Nb3AsTe3 (P63/m) by fully quasi-harmonic phonons in HSE06 (with r²SCAN's k-mesh correction) => mean linear thermal expansion at 300 K in the full quasi-harmonic approximation by HSE06 9.3 10⁻⁶/K
MgSiF6 (R-3) by fully quasi-harmonic phonons in HSE06 (with r²SCAN's k-mesh correction) => mean linear thermal expansion at 300 K in the full quasi-harmonic approximation by HSE06 20.2 10⁻⁶/K
Y2ZrO5 (Pnma) by fully quasi-harmonic phonons in HSE06 (with r²SCAN's k-mesh correction) => mean linear thermal expansion at 300 K in the full quasi-harmonic approximation by HSE06 9.1 10⁻⁶/K
GaAlSb2 (R3m) by fully quasi-harmonic phonons in HSE06 (with r²SCAN's k-mesh correction) => mean linear thermal expansion at 300 K in the full quasi-harmonic approximation by HSE06 5.6 10⁻⁶/K
PdIr2Sc4 (R-3m) by fully quasi-harmonic phonons in HSE06 (with r²SCAN's k-mesh correction) => mean linear thermal expansion at 300 K in the full quasi-harmonic approximation by HSE06 10.0 10⁻⁶/K
cristobalite-type BAsO4 by fully quasi-harmonic phonons in HSE06 (with r²SCAN's k-mesh correction) => mean linear thermal expansion at 300 K in the full quasi-harmonic approximation by HSE06 4.9 10⁻⁶/K